DFT results

BaCu2Si2O7 (Pnma) was studied in r2SCAN shifted to the HSE06 gap, where its static refractive index n(0) equals 1.76, its high-frequency dielectric constant ε∞ equals 3.10, its optical constant n at 589 nm equals 1.79, its long-wavelength birefringence equals 0.107, its 589 nm birefringence equals 0.135 and its V-number equals 31.
Within r2SCAN+rVV10 shifted to the HSE06 gap, AgXeF9 (I4/m) is found to have a static refractive index n(0) of 1.75, a high-frequency dielectric constant ε∞ of 3.08, an optical constant n at 589 nm of 1.80, a long-wavelength birefringence of 0.021, a 589 nm birefringence of 0.030 and a V-number of 24.
Within r2SCAN shifted to the HSE06 gap, NaAgPdCl6 (P42nm) is found to have a static refractive index n(0) of 2.75, a high-frequency dielectric constant ε∞ of 7.55, an optical constant n at 589 nm of 2.81, a long-wavelength birefringence of 0.407, a 589 nm birefringence of 0.110 and a direct absorption edge (α = 1 μm⁻¹) of 1.34 eV.
Within r2SCAN+rVV10 shifted to the HSE06 gap, Cs3KMo2S8 (P-3m1) is found to have a static refractive index n(0) of 2.22, a high-frequency dielectric constant ε∞ of 4.92, an optical constant n at 589 nm of 2.48, a long-wavelength birefringence of 0.044, a 589 nm birefringence of 0.038 and a direct absorption edge (α = 1 μm⁻¹) of 2.79 eV.
Within r2SCAN+U shifted to the HSE06 gap, Mn3Fe2V(PO4)6 (P1) is found to have a static refractive index n(0) of 1.93, a high-frequency dielectric constant ε∞ of 3.72, an optical constant n at 589 nm of 2.08, a long-wavelength birefringence of 0.043, a 589 nm birefringence of 0.139 and a direct absorption edge (α = 1 μm⁻¹) of 2.40 eV.
K2CuP2O7 (Pnma) was studied in r2SCAN shifted to the HSE06 gap, where its static refractive index n(0) equals 1.56, its high-frequency dielectric constant ε∞ equals 2.45, its optical constant n at 589 nm equals 1.58, its long-wavelength birefringence equals 0.087, its 589 nm birefringence equals 0.105 and its V-number equals 42.
Within r2SCAN shifted to the HSE06 gap, Li2EuGeSe4 (I-42m) is found to have a static refractive index n(0) of 2.33, a high-frequency dielectric constant ε∞ of 5.45, an optical constant n at 589 nm of 2.50, a long-wavelength birefringence of 0.036, a 589 nm birefringence of 0.064 and a direct absorption edge (α = 1 μm⁻¹) of 1.90 eV.
Within r2SCAN+U shifted to the HSE06 gap, MnV3Sb2(PO4)6 (P1) is found to have a static refractive index n(0) of 1.90, a high-frequency dielectric constant ε∞ of 3.62, an optical constant n at 589 nm of 1.89, a long-wavelength birefringence of 0.063, a 589 nm birefringence of 0.165 and a direct absorption edge (α = 1 μm⁻¹) of 1.71 eV.